{"compound": "OH⁺ formation by elimination of neutral HfO(OH) from gas-phase HfO(OH)2⁺", "method": "ωB97M-V//ωB97X-D3(BJ)", "remark": "not checked against measurements", "dissociation energy at 0 K [eV]": 9.11}
{"compound": "gas-phase elimination of an atomic oxygen anion from FeOCl2⁻ to leave FeCl2", "method": "ωB97M-V//ωB97X-D3(BJ)", "remark": "not checked against measurements; unsure, as CCSD(T) disagrees", "dissociation energy at 0 K [eV]": 4.61}
{"compound": "gas-phase dissociation Ta(NtBu)(NEtMe)⁺ (rearranged) → Ta(NEtMe)⁺ (rearranged) + NtBu", "method": "ωB97M-V//ωB97X-D3(BJ)", "remark": "not checked against measurements; a ground state's spin is unsure", "dissociation energy at 0 K [eV]": 6.50}
{"compound": "gas-phase dissociation Mo(MeCp)(CO)2(NO)⁻ → Mo(MeCp)(CO)2⁻ + NO", "method": "ωB97M-V//ωB97X-D3(BJ)", "remark": "not checked against measurements", "dissociation energy at 0 K [eV]": 2.47}
{"compound": "gas-phase dissociation PtMe2⁺ → PtMe + CH3⁺", "method": "ωB97M-V//ωB97X-D3(BJ)", "remark": "not checked against measurements; includes a large, rough spin-orbit shift", "dissociation energy at 0 K [eV]": 3.97}
{"compound": "GaCl3(AsH3)⁻(g, loosely bound complex) → GaCl2(AsH3)⁻(g) + Cl(g)", "method": "ωB97M-V//ωB97X-D3(BJ)", "remark": "not checked against measurements", "dissociation energy at 0 K [eV]": 2.92}
{"compound": "the gas-phase dissociation ZrCl3(OiPr)⁺ → ZrCl2(OiPr)⁺ + Cl", "method": "ωB97M-V//ωB97X-D3(BJ)", "remark": "not checked against measurements", "dissociation energy at 0 K [eV]": 1.91}
{"compound": "O atom loss from gas-phase MnO3⁻ to give MnO2⁻", "method": "ωB97M-V//ωB97X-D3(BJ)", "remark": "not checked against measurements; unsure, as CCSD(T) disagrees; the double hybrid and the other functionals disagree", "dissociation energy at 0 K [eV]": 4.75}
{"compound": "gas-phase dissociation Ta(NtBu)(NEt2)⁺ (rearranged) → Ta(NEt2) + NtBu⁺ (rearranged)", "method": "ωB97M-V//ωB97X-D3(BJ)", "remark": "not checked against measurements", "dissociation energy at 0 K [eV]": 6.00}
{"compound": "gas-phase dissociation MoCl4(NEtMe)⁺ → MoCl4 + NEtMe⁺ (rearranged)", "method": "ωB97M-V//ωB97X-D3(BJ)", "remark": "not checked against measurements; the ion is at best metastable", "dissociation energy at 0 K [eV]": -1.60}
{"compound": "gas-phase dissociation Zr(CH2Ph)Cl3⁻ (rearranged) → Zr(CH2Ph)Cl2⁻ (rearranged) + Cl", "method": "ωB97M-V//ωB97X-D3(BJ)", "remark": "not checked against measurements", "dissociation energy at 0 K [eV]": 4.30}
{"compound": "gas-phase elimination of an atomic iodine anion from SiCl2I2⁻ to leave SiCl2I", "method": "ωB97M-V//ωB97X-D3(BJ)", "remark": "not checked against measurements", "dissociation energy at 0 K [eV]": 1.57}
{"compound": "ZrCl2(OH)⁺ → ZrCl(OH)⁺ + Cl (gas phase)", "method": "ωB97M-V//ωB97X-D3(BJ)", "remark": "not checked against measurements", "dissociation energy at 0 K [eV]": 4.62}
{"compound": "the gas-phase dissociation RhH2F⁻ → RhH2 + F⁻", "method": "ωB97M-V//ωB97X-D3(BJ)", "remark": "not checked against measurements", "dissociation energy at 0 K [eV]": 2.51}
{"compound": "Br⁺ elimination from MoO2ClBr⁺ in vacuum to yield MoO2Cl", "method": "ωB97M-V//ωB97X-D3(BJ)", "remark": "not checked against measurements", "dissociation energy at 0 K [eV]": 3.99}
{"compound": "the gas-phase dissociation TiCl(NH2)2⁺ → TiCl(NH2)⁺ + NH2", "method": "ωB97M-V//ωB97X-D3(BJ)", "remark": "not checked against measurements", "dissociation energy at 0 K [eV]": 3.79}
{"compound": "gas-phase dissociation SnF4(OH2)⁻ (in loosely held pieces) → SnF3(OH2)⁻ (as loosely held pieces) + F", "method": "ωB97M-V//ωB97X-D3(BJ)", "remark": "not checked against measurements", "dissociation energy at 0 K [eV]": 2.76}
{"compound": "the gas-phase dissociation Hf(MeCp)(NMe2)3⁺ → Hf(NMe2)3⁺ + MeCp", "method": "ωB97M-V//ωB97X-D3(BJ)", "remark": "not checked against measurements", "dissociation energy at 0 K [eV]": 2.94}
{"compound": "gas-phase dissociation HfCpF⁺ → HfCp⁺ + F", "method": "ωB97M-V//ωB97X-D3(BJ)", "remark": "not checked against measurements; a ground state's spin is unsure; spin-contaminated", "dissociation energy at 0 K [eV]": 6.38}
{"compound": "the gas-phase dissociation CrF4⁻ → CrF3⁻ + F", "method": "ωB97M-V//ωB97X-D3(BJ)", "remark": "not checked against measurements", "dissociation energy at 0 K [eV]": 4.73}
{"compound": "the gas-phase dissociation BMeCl2⁻ → BMeCl⁻ + Cl", "method": "ωB97M-V//ωB97X-D3(BJ)", "remark": "not checked against measurements; the ion is at best metastable", "dissociation energy at 0 K [eV]": 4.56}
{"compound": "gas-phase dissociation SiMe2(NCO)⁻ → SiMe2 + NCO⁻", "method": "ωB97M-V//ωB97X-D3(BJ)", "remark": "not checked against measurements", "dissociation energy at 0 K [eV]": 2.05}
{"compound": "gas-phase elimination of an atomic chlorine anion from TiCl2(NH2)⁻ to leave TiCl(NH2)", "method": "ωB97M-V//ωB97X-D3(BJ)", "remark": "not checked against measurements", "dissociation energy at 0 K [eV]": 2.51}
{"compound": "gas-phase dissociation AsMe2(SMe)⁻ → AsMe2 + SMe⁻", "method": "ωB97M-V//ωB97X-D3(BJ)", "remark": "not checked against measurements; the ion is at best metastable", "dissociation energy at 0 K [eV]": 0.57}
{"compound": "gas-phase dissociation InMe3(NH3)⁺ → InMe2(NH3)⁺ + CH3", "method": "ωB97M-V//ωB97X-D3(BJ)", "remark": "not checked against measurements", "dissociation energy at 0 K [eV]": 0.41}
{"compound": "gas-phase dissociation iPr-fmd⁺ (rearranged) → (CH3)2CHNCH + NiPr⁺ (rearranged)", "system": "parent molecule: the neutral radical of the N,N'-diisopropylformamidinato ligand", "method": "ωB97M-V//ωB97X-D3(BJ)", "remark": "not checked against measurements", "dissociation energy at 0 K [eV]": 4.42}
{"compound": "gas-phase dissociation HfF2(NMe2)2⁻ → HfF(NMe2)2⁻ + F", "method": "ωB97M-V//ωB97X-D3(BJ)", "remark": "not checked against measurements; the ion is at best metastable; a dipole-bound anion wouldn't show in this basis", "dissociation energy at 0 K [eV]": 6.46}
{"compound": "gas-phase dissociation PdH(acac)⁻ → PdH + acac⁻", "system": "acac: acetylacetonato", "method": "ωB97M-V//ωB97X-D3(BJ)", "remark": "not checked against measurements", "dissociation energy at 0 K [eV]": 1.40}
{"compound": "the gas-phase dissociation MoCpBr2⁺ → MoBr2 + Cp⁺", "method": "ωB97M-V//ωB97X-D3(BJ)", "remark": "not checked against measurements", "dissociation energy at 0 K [eV]": 4.83}
{"compound": "gas-phase dissociation Si(iPr)3⁻ → Si(iPr)2 + iPr⁻", "method": "ωB97M-V//ωB97X-D3(BJ)", "remark": "not checked against measurements", "dissociation energy at 0 K [eV]": 3.66}
{"compound": "gas-phase dissociation Zr(OMe)3⁺ → Zr(OMe)2 + OCH3⁺ (rearranged)", "method": "ωB97M-V//ωB97X-D3(BJ)", "remark": "not checked against measurements; a ground state's spin is unsure; spin-contaminated", "dissociation energy at 0 K [eV]": 6.38}
{"compound": "gas-phase dissociation CH2Ph⁺ → C7H6 (SMILES [CH]c1ccccc1) + H⁺", "system": "parent molecule: benzyl radical", "method": "ωB97M-V//ωB97X-D3(BJ)", "remark": "not checked against measurements; a ground state's spin is unsure", "dissociation energy at 0 K [eV]": 11.00}